DFT results

Formula & Symmetry & System & Method & Electron affinity χ [eV] \\
\hline
tetragonal Se4 Sr5 Te1 (110) surface & I4/m & outermost layer SrSe, subsurface SrSe and SrSe, from the bulk band edges & hybrid DFT (HSE06) & 2.05 \\
monoclinic Ca2 O6 Pt1 Rh1 (001) surface & C2/m & outermost layer CaO, subsurface O, from the bulk band edges & DFT (r2SCAN) & 3.45 \\